Crystal	Space group	Theory	Remark	Magnetization M [Bohr magnetons per atom]
NdDy3	P63/mmc, #194	r2SCAN+rVV10	4f moments left out	0.0
Nb3Pd	Pm-3n	r2SCAN	-	0.0
PtCuZn2	Pmmn, #59	r2SCAN	-	0.0
AlSbI6	C2/m, #12	r2SCAN+rVV10	-	0.0